First-principles data

MACE-MPA-0 (machine-learned potential) run on PSbScTa (P6_3mc) finished: energy measured from that of the P-6m2 ordering with an unlike-pair fraction of 30% = -15.20 meV per atom